{"formula": "AgAu", "sg": "#194", "xc": "PBE", "remark": "doubtful: it includes the strain energy of another functional's geometry", "mixing energy relative to Au and Ag in the P63/mmc structure [meV atom⁻¹]": -44.55}